Task: estimate the r2SCAN-D4/SMD//B3LYP-D4 with no outer waters result for the aqueous conversion of [Ca(C5H7O2)(OH)(H2O)3] (distorted octahedral, singlet, ligand bound by 2 carbonyl O) to [Ca(C5H7O2)(OH)(H2O)4] (capped trigonal prismatic, singlet, ligand bound by 2 carbonyl O) (balanced by liquid water; ligand, in any protonation state: acetylacetonate) (remark: not checked against measurements).
Answer: standard Gibbs energy change at 25 °C -0.9 kJ/mol

Task: estimate the PBE0-D3(BJ)/SMD//B3LYP-D4 with no outer waters result for the aqueous conversion of [V(C3H2O4)(H2O)4]⁺ (octahedral, triplet, ligand bound by 2 carboxyl O) to [V(C3H3O4)(OH)(H2O)3]⁺ (octahedral, triplet, ligand bound by 2 carboxyl O, protonated at carboxyl O) (balanced by liquid water; ligand, in any protonation state: malonate) (remark: not checked against measurements).
Answer: standard Gibbs energy change at 25 °C 17.0 kJ/mol

Task: estimate the r2SCAN-D4/SMD//B3LYP-D4 with no outer waters result for the aqueous conversion of [Mn(C2H5O7P2)(OH)(H2O)3]⁻ (octahedral, quintet, ligand bound by 2 phosphoryl O, protonated at alcohol O and phosphoryl O) to [Mn(C2H5O7P2)(OH)(H2O)2]⁻ (square pyramidal, quintet, ligand bound by 2 phosphoryl O, protonated at alcohol O and phosphoryl O) (balanced by liquid water; ligand, in any protonation state: 1-hydroxyethane-1,1-diphosphonate) (remark: not checked against measurements).
Answer: standard Gibbs energy change at 25 °C 7.1 kJ/mol

Q: What does ωB97M-V/SMD//B3LYP-D4 with 12 explicit outer waters and a learned potential's vibrations give for the aqueous conversion of [La(C2HO4)(H2O)7]²⁺ (capped square antiprismatic, singlet, ligand bound by 2 carboxyl O, protonated at carboxyl O) to [La(C2HO4)(H2O)8]²⁺ (capped square antiprismatic, singlet, ligand bound by 1 carboxyl O, protonated at carboxyl O) (balanced by liquid water; ligand, in any protonation state: oxalate) (remark: not checked against measurements; unsure by about 10 kJ/mol)?
A: The standard Gibbs energy change at 25 °C is 16.0 kJ/mol.

Q: What does PBE0-D3(BJ)/SMD//B3LYP-D4 with no outer waters give for the aqueous conversion of [TeO2(C2H4NO2)2(OH)]⁻ (distorted octahedral, singlet, ligand bound by 2 amine N and 1 carboxyl O) to [TeO2(C2H4NO2)(C2H5NO2)(OH)2]⁻ (octahedral, singlet, ligand bound by 1 amine N and 1 carboxyl O, protonated at amine N) (balanced by liquid water; ligand, in any protonation state: glycinate) (remark: not checked against measurements)?
A: The standard Gibbs energy change at 25 °C is 9.9 kJ/mol.

Q: What does r2SCAN-D4/SMD//B3LYP-D4 with no outer waters give for the aqueous conversion of [Ca(C2O4)(OH)(H2O)6]⁻ (distorted dodecahedral, singlet, ligand bound by 1 carboxyl O) to [Ca(C2O4)(OH)(H2O)5]⁻ (capped trigonal prismatic, singlet, ligand bound by 1 carboxyl O) (balanced by liquid water; ligand, in any protonation state: oxalate) (remark: not checked against measurements)?
A: The standard Gibbs energy change at 25 °C is -0.5 kJ/mol.

Task: estimate the r2SCAN-D4/SMD//B3LYP-D4 with no outer waters result for the aqueous conversion of [Ta(C6H6NO6)(OH)2(H2O)] (pentagonal bipyramidal, singlet, ligand bound by 1 amine N and 3 carboxyl O) to [Ta(C6H6NO6)(OH)2(H2O)2] (dodecahedral, singlet, ligand bound by 1 amine N and 3 carboxyl O) (balanced by liquid water; ligand, in any protonation state: nitrilotriacetate) (remark: not checked against measurements).
Answer: standard Gibbs energy change at 25 °C 19.9 kJ/mol

Q: What does r2SCAN-D4/SMD//B3LYP-D4 with no outer waters give for the aqueous conversion of [Ce(C6H8N3O2)(H2O)7]²⁺ (tricapped trigonal prismatic, doublet, ligand bound by 1 amine N and 1 carboxyl O, protonated at ring N) to [Ce(C6H8N3O2)(H2O)6]²⁺ (tricapped trigonal prismatic, doublet, ligand bound by 1 amine N, 1 carboxyl O and 1 ring N, protonated at ring N) (balanced by liquid water; ligand, in any protonation state: L-histidinate) (remark: not checked against measurements; Ce's f orbital was held fixed, which can move it by several kJ/mol)?
A: The standard Gibbs energy change at 25 °C is -0.6 kJ/mol.

Q: What does ωB97M-V/SMD//B3LYP-D4 with 12 explicit outer waters and a learned potential's vibrations give for the aqueous conversion of [Fe(C3H3O4)(H2O)5]⁺ (octahedral, quintet, ligand bound by 1 carboxyl O, protonated at carboxyl O) to [Fe(C3H3O4)(H2O)4]⁺ (octahedral, quintet, ligand bound by 2 carboxyl O, protonated at carboxyl O) (balanced by liquid water; ligand, in any protonation state: malonate) (remark: not checked against measurements; unsure by about 10 kJ/mol)?
A: The standard Gibbs energy change at 25 °C is 8.0 kJ/mol.

Q: What does ωB97M-V/SMD//B3LYP-D4 with no outer waters give for the aqueous conversion of [Ga(C6H15NO3)(H2O)5]³⁺ (octahedral, singlet, ligand bound by 1 alcohol O, protonated at alcohol O ×2 and amine N) to [Ga(C6H16NO3)(OH)(H2O)4]³⁺ (octahedral, singlet, ligand bound by 1 alcohol OH, protonated at alcohol O ×2, amine N and coordinated alcohol O) (balanced by liquid water; ligand, in any protonation state: triethanolamine) (remark: not checked against measurements)?
A: The standard Gibbs energy change at 25 °C is 10.2 kJ/mol.

Q: What does ωB97M-V/SMD//B3LYP-D4 with no outer waters give for the aqueous conversion of [Pb(C2HO4)(H2O)2]⁺ (distorted seesaw, singlet, ligand bound by 2 carboxyl O, protonated at carboxyl O) to [Pb(C2HO4)(H2O)3]⁺ (square pyramidal, singlet, ligand bound by 2 carboxyl O, protonated at carboxyl O) (balanced by liquid water; ligand, in any protonation state: oxalate) (remark: not checked against measurements)?
A: The standard Gibbs energy change at 25 °C is 14.4 kJ/mol.

Task: estimate the ωB97M-V/SMD//B3LYP-D4 with no outer waters result for the aqueous conversion of [Zr(C3H2O4)(OH)(H2O)4]⁺ (distorted pentagonal bipyramidal, singlet, ligand bound by 2 carboxyl O) to [Zr(C3H2O4)(OH)(H2O)5]⁺ (dodecahedral, singlet, ligand bound by 2 carboxyl O) (balanced by liquid water; ligand, in any protonation state: malonate) (remark: not checked against measurements).
Answer: standard Gibbs energy change at 25 °C 17.0 kJ/mol

Q: What does PBE0-D3(BJ)/SMD//B3LYP-D4 with no outer waters give for the aqueous conversion of [Fe(C4H5O6)(H2O)4]⁺ (octahedral, quintet, ligand bound by 1 alcohol OH and 1 carboxyl O, protonated at alcohol O, carboxyl O and coordinated alcohol O) to [Fe(C4H5O6)(H2O)5]⁺ (octahedral, quintet, ligand bound by 1 carboxyl O, protonated at alcohol O ×2 and carboxyl O) (balanced by liquid water; ligand, in any protonation state: L-tartrate) (remark: not checked against measurements)?
A: The standard Gibbs energy change at 25 °C is 1.0 kJ/mol.

Task: estimate the r2SCAN-D4/SMD//B3LYP-D4 with no outer waters result for the aqueous conversion of [Co(C2H6NO)(H2O)4]²⁺ (octahedral, singlet, ligand bound by 1 alcohol O and 1 amine N) to [Co(C2H6NO)(H2O)4]²⁺ (octahedral, quintet, ligand bound by 1 alcohol O and 1 amine N) (ligand, in any protonation state: ethanolamine) (remark: not checked against measurements).
Answer: standard Gibbs energy change at 25 °C 19.4 kJ/mol

Q: What does ωB97M-V/SMD//B3LYP-D4 with no outer waters give for the aqueous conversion of [Ga(C5H7NO4)(H2O)3]⁺ (octahedral, singlet, ligand bound by 1 amine N and 2 carboxyl O) to [Ga(C5H8NO4)(OH)(H2O)2]⁺ (octahedral, singlet, ligand bound by 1 amine N and 2 carboxyl O, protonated at carboxyl O) (balanced by liquid water; ligand, in any protonation state: L-glutamate) (remark: not checked against measurements)?
A: The standard Gibbs energy change at 25 °C is 4.5 kJ/mol.

Task: estimate the ωB97M-V/SMD//B3LYP-D4 with no outer waters result for the aqueous conversion of [VO(C2HO4)(C2H2O4)(OH)(H2O)2]⁺ (distorted octahedral, singlet, ligand bound by 2 carboxyl O, protonated at carboxyl O ×3) to [VO(C2HO4)(C2H2O4)(OH)(H2O)]⁺ (octahedral, singlet, ligand bound by 3 carboxyl O, protonated at carboxyl O ×3) (balanced by liquid water; ligand, in any protonation state: oxalate) (remark: not checked against measurements).
Answer: standard Gibbs energy change at 25 °C 2.1 kJ/mol

Task: estimate the ωB97M-V/SMD//B3LYP-D4 with 12 explicit outer waters and a learned potential's vibrations result for the aqueous conversion of [Ce(C3H6NO2)(H2O)7]²⁺ (capped square antiprismatic, doublet, ligand bound by 1 amine N and 1 carboxyl O) to [Ce(C3H6NO2)(H2O)7]²⁺ (square antiprismatic, doublet, ligand bound by 1 carboxyl O) (ligand, in any protonation state: L-alaninate) (remark: not checked against measurements; unsure by about 10 kJ/mol).
Answer: standard Gibbs energy change at 25 °C 2.0 kJ/mol

Task: estimate the r2SCAN-D4/SMD//B3LYP-D4 with no outer waters result for the aqueous conversion of [Cd(C6H4O2)2(H2O)2]²⁻ (distorted trigonal bipyramidal, singlet, ligand bound by 3 phenolic O) to [Cd(C6H4O2)(C6H5O2)(OH)]²⁻ (tetrahedral, singlet, ligand bound by 3 phenolic O, protonated at phenolic O) (balanced by liquid water; ligand, in any protonation state: catecholate) (remark: not checked against measurements).
Answer: standard Gibbs energy change at 25 °C 5.4 kJ/mol

Q: What does LC-ωPBE-D3(BJ)/SMD//B3LYP-D4 with no outer waters give for the aqueous conversion of [Zn(C7H3NO4)(H2O)4] (octahedral, singlet, ligand bound by 1 carboxyl O and 1 ring N) to [Zn(C7H3NO4)(H2O)2] (trigonal bipyramidal, singlet, ligand bound by 2 carboxyl O and 1 ring N) (balanced by liquid water; ligand, in any protonation state: dipicolinate) (remark: not checked against measurements)?
A: The standard Gibbs energy change at 25 °C is -30.3 kJ/mol.

Q: What does PBE0-D3(BJ)/SMD//B3LYP-D4 with no outer waters give for the aqueous conversion of [Sr(C5H7O2)(OH)(H2O)5] (distorted dodecahedral, singlet, ligand bound by 2 carbonyl O) to [Sr(C5H7O2)(OH)(H2O)4] (capped trigonal prismatic, singlet, ligand bound by 2 carbonyl O) (balanced by liquid water; ligand, in any protonation state: acetylacetonate) (remark: not checked against measurements)?
A: The standard Gibbs energy change at 25 °C is -5.5 kJ/mol.

Q: What does r2SCAN-D4/SMD//B3LYP-D4 with no outer waters give for the aqueous conversion of [Bi(NH2OH)(OH)(H2O)6]²⁺ (distorted dodecahedral, singlet, ligand bound by 1 amine N, protonated at O on N) to [Bi(NH2OH)(OH)(H2O)4]²⁺ (octahedral, singlet, ligand bound by 1 O on N, protonated at amine N) (balanced by liquid water; ligand, in any protonation state: hydroxylamine) (remark: not checked against measurements)?
A: The standard Gibbs energy change at 25 °C is -16.5 kJ/mol.

Task: estimate the r2SCAN-D4/SMD//B3LYP-D4 with no outer waters result for the aqueous conversion of [Zn(C2H3O2)3(H2O)3]⁻ (octahedral, singlet, ligand bound by 3 carboxyl O) to [Zn(C2H3O2)3]⁻ (octahedral, singlet, ligand bound by 6 carboxyl O) (balanced by liquid water; ligand, in any protonation state: acetate) (remark: not checked against measurements).
Answer: standard Gibbs energy change at 25 °C -6.7 kJ/mol

Task: estimate the r2SCAN-D4/SMD//B3LYP-D4 with no outer waters result for the aqueous conversion of [CuBr2(H2O)3] (square pyramidal, doublet) to [CuBr2(H2O)4] (octahedral, doublet) (balanced by liquid water) (remark: not checked against measurements).
Answer: standard Gibbs energy change at 25 °C 10.8 kJ/mol

Q: What does PBE0-D3(BJ)/SMD//B3LYP-D4 with no outer waters give for the aqueous conversion of [Ga(C3H4N2)2(OH)(H2O)3]²⁺ (octahedral, singlet, ligand bound by 2 ring N, protonated at ring N ×2) to [Ga(C3H4N2)2(OH)(H2O)]²⁺ (tetrahedral, singlet, ligand bound by 2 ring N, protonated at ring N ×2) (balanced by liquid water; ligand, in any protonation state: imidazole) (remark: not checked against measurements)?
A: The standard Gibbs energy change at 25 °C is 1.7 kJ/mol.